| crystal | case | functional | remark | result |
|---|---|---|---|---|
| surface reaction CH<sub>3</sub>NC(CH<sub>2</sub>)NCH<sub>3</sub>(a) → CH<sub>3</sub>NCNCH<sub>3</sub>(a) + CH<sub>2</sub>(a) on Si-terminated CoSi<sub>2</sub>(111) with Cl preadsorbed at 5.4 atoms nm⁻² | 1.12 nm² surface supercell | rev-vdW-DF2 | this method missed its lab check on clean surfaces' barriers; the surface itself rearranges; the layer rearranges into a lower form than its reference; the layer has a lower arrangement that the search missed; counts from the reactant's rearranged layer; the barrier may be too low, as DFT didn't follow the whole path | activation barrier from the adsorbed reactant 1.06 eV; reverse activation barrier from the separately adsorbed products 1.17 eV |
| reaction Si2H6* → 2 SiH3* on Si-terminated IrSi(011) (axes b < a < c) precovered with 5.1 F per nm² | 1.57 nm² surface supercell | r2SCAN+rVV10//rev-vdW-DF2 | the same calculation in rev-vdW-DF2 missed its lab check on clean surfaces' barriers; an adsorbed state may be short-lived; it may split as it lands; only an estimate, as no saddle converged; further bonds break past the saddle | activation barrier from the adsorbed reactant 0.64 eV |
| decomposition of surface-bound CH<sub>2</sub>CHCH to surface-bound CHCHCH and hydrogen adatom on Rh(100) | - | RPBE//rev-vdW-DF2 | - | activation barrier from the adsorbed reactant 0.30 eV |
| the reaction Hf(CpH)(NH2)CpCl* → Hf(CpH)(NH2)(Cp)* + Cl* on Hf/N-terminated HfN(100) | - | RPBE//rev-vdW-DF2 | - | activation barrier from the adsorbed reactant 0.26 eV |
| H<sub>2</sub>O<sub>2</sub>(a) → 2 OH(a) over Pt(111) | - | rev-vdW-DF2 | this method missed its lab check | activation barrier from the adsorbed reactant 0.14 eV; energy of the transition state relative to the gas-phase reactant -0.36 eV |
| CH<sub>3</sub>OH* → CH<sub>2</sub>OH* + H* on Ru(0001) already carrying 5.9 × 10¹⁴ Cl adatoms/cm² | 1.02 nm² surface supercell | r2SCAN+rVV10//rev-vdW-DF2 | the same calculation in rev-vdW-DF2 missed its lab check on clean surfaces' barriers | activation barrier from the adsorbed reactant 0.94 eV; reverse activation barrier from the separately adsorbed products 0.71 eV; energy of the transition state less that on the clean surface, both relative to the gas 0.14 eV |
| Al(CH<sub>3</sub>)I* → Al(CH<sub>3</sub>)* + I* step on a η2-CuAl(001) slab with Al/Cu termination, Miller indices referred to axes b < c < a | - | rev-vdW-DF2 | this method missed its lab check; the saddle has no imaginary mode on a rigid slab | activation barrier from the adsorbed reactant 0.22 eV |
| the reaction MoO2(acac)2* → MoO(acac)2* + O* on Mo(110) precovered with 24.0 B per nm² | 1.75 nm² cell, acac: acetylacetonate | RPBE//rev-vdW-DF2 | a ligand has nearly left the adsorbed molecule; the barrier may be too high, as the path starts above the reactants' lowest state; the search may have missed a lower arrangement of the layer | activation barrier from the adsorbed reactant 1.52 eV |
| reaction Ti(CH3C(CH3)O)* → Ti* + CH3C(CH3)O* on Si/Ti-terminated C54-TiSi2(131) (axes a < b < c) | - | RPBE//rev-vdW-DF2 | - | activation barrier from the adsorbed reactant 1.53 eV |
| the reaction Ir(C2H4)2(acac)* → Ir(C2H4)(acac)* + C2H4* on Ir(211) precovered with 2.2 B per nm² | 1.82 nm² cell, acac: acetylacetonate | r2SCAN+rVV10//rev-vdW-DF2 | the same calculation in rev-vdW-DF2 missed its lab check on clean surfaces' barriers; it may split as it lands; DFT didn't follow the whole path | activation barrier from the adsorbed reactant 0.31 eV |
| conversion of the ring species cyclo[CH<sub>2</sub>CH<sub>2</sub>CH<sub>2</sub>CH<sub>2</sub>CH<sub>2</sub>]* to cyclo[CH<sub>2</sub>CH<sub>2</sub>CH<sub>2</sub>CH<sub>2</sub>CH]* with release of H* onto Si/Ti-terminated Ti<sub>5</sub>Si<sub>3</sub>(0001) | - | r2SCAN+rVV10//rev-vdW-DF2 | the same calculation in rev-vdW-DF2 missed its lab check; run without spin, with rev-vdW-DF2's change with spin added; the program warned about an electronic state | activation barrier from the adsorbed reactant 0.28 eV; energy of the transition state relative to the gas-phase reactant -0.45 eV |
| splitting of surface-bound Si<sub>2</sub>H<sub>6</sub> into adsorbed SiH<sub>3</sub>SiH<sub>2</sub> and one hydrogen adatom on the silicon-terminated (112) face of tetragonal MoSi<sub>2</sub> precovered with 16.9 fluorine atoms per square nanometer | 1.24 nm² surface supercell | rev-vdW-DF2 | this method missed its lab check on clean surfaces' barriers; the surface itself rearranges; the layer has a lower arrangement that the search missed; the layer rearranges into a higher form than its reference, and a lower one may exist; may include a further rebuilding of the surface | activation barrier from the adsorbed reactant 1.29 eV |